DFT results

DFT (r2SCAN) gives Co₈FeZr₃ in R3m, rhombohedral a V_zz at the Fe nucleus of -1.89 ×10²¹ V/m² and a quadrupole asymmetry parameter for iron of 0.00.